Simulation summary

HfGe in Pnma | optB88-vdW | density of states within about 0.4 eV of the Fermi level: 0.293 states/eV per atom
Ir2LaAsSi in I4mm | r2SCAN meta-GGA | density of states within about 0.4 eV of the Fermi level: 0.397 states/eV per atom